First-principles data

Crystal, Space group, System, Functional, Remark, top zone-centre optical mode [cm⁻¹]
Hf₆N₂O, "P-31m, no. 162", -, hybrid DFT (HSE06), without LO-TO splitting, 526
Sc₂Te₃, "C2/c, no. 15", -, PET-OMAD-S (machine-learned potential), without LO-TO splitting, 250
rhombohedral CNi₃, -, "uniaxial [11-20] strain of +2%, laterally clamped", DFT-PBEsol, without LO-TO splitting, 700
GaNbRu₂, "Fm-3m, no. 225", in the VRu₂Ga lattice, SevenNet-l3i5 (machine-learned potential), without LO-TO splitting, 252
Cu₂GePd₃, "Cmmm, no. 65", "ε_[010] = -1%, uniaxial", hybrid DFT (HSE06), without LO-TO splitting, 213
InIrRhTi, "I-4m2, no. 119", "(001) biaxial strain, ε = -1%", PET-OMAD-S (machine-learned potential), without LO-TO splitting, 245
Mg₆O₈Zr, "Fm-3m, no. 225", -, DFT (r2SCAN), without LO-TO splitting, 693
As₄Be₂SiSn, "I-4, no. 82", "(110) biaxial strain, ε = +1.6%", DFT (r2SCAN), without LO-TO splitting, 523